{"formula": "monoclinic Ga2O3", "case": "tetrahedrally coordinated Ga site", "xc": "PBEsol", "on-site force constant of Ga along the softest direction [eV/Å²]": 18.0, "on-site IFC of Ga (intermediate axis) [eV/Å²]": 22.8, "on-site IFC of Ga (stiffest axis) [eV/Å²]": 25.0}